Computed values

According to LDA, MgHg3S4 (P-43m) has a calculated minimum vertical band gap of 0.278 eV.
At the HISS level, orthorhombic CClN (Pmmn, #59) shows a calculated minimum vertical band gap of 8.181 eV.
According to HSE06, rhombohedral BeCd2Zn2Te5 (R3m, #160) has a calculated minimum vertical band gap of 1.825 eV and a hole eff. mass (directional harmonic avg.) of 0.307 mₑ.
According to HSE06, rhombohedral Co4P4SeS3 (R3, #146) (-1.2% biaxial strain in the (10-10) plane) has a calculated minimum vertical band gap of 2.297 eV.